DFT results

r²SCAN run on Sr2As7I [P213] finished: formation energy = -0.7 eV/atom
r²SCAN run on Sc4Sn2N3 [P-3m1] finished: formation energy = -1.5 eV/atom
GGA-PBEsol run on In2Ti2O7 [Fd-3m] finished: formation energy = -2.3 eV/atom
r²SCAN run on NaTa2Si4N8 [Pnnm] finished: formation energy = -1.2 eV/atom
optB86b-vdW run on AsTe2 [P-3m1] finished: formation energy = 0.0 eV/atom
r2SCAN+rVV10 run on Y3AlC3 [P63/m] finished: formation energy = -0.4 eV/atom
r²SCAN run on CsRh8Zn2Ga2As3 [P4/mmm] finished: formation energy = -0.6 eV/atom
HSEsol run on Cu12Hg5InSn5BTe24 [P1] finished: formation energy = -0.2 eV/atom
r²SCAN run on Be2SiS2Br4 [Fdd2] finished: formation energy = -1.0 eV/atom
HSE run on K15Ga7Al8O28(NH2)F3 [P1] finished: formation energy = -2.3 eV/atom
r2SCAN+rVV10 run on Cs2Ge2Se5 [I-42m] finished: formation energy = -0.8 eV/atom
r²SCAN run on Tl2S3 (thallium(III) sulfide) [P3m1] finished: formation energy = -0.1 eV/atom